Compound & Theory & Energy change on segregation from the bulk [eV] & Change in electron Schottky barrier height [eV] \\
\hline
sample 7 of the Si/amorphous Ti0.50Si0.50 junction with Si replaced by B at site 11 of the film (neighbour shell of 7 Ti and 2 Si) & HSE06 + SOC & -0.6 & -0.003 \\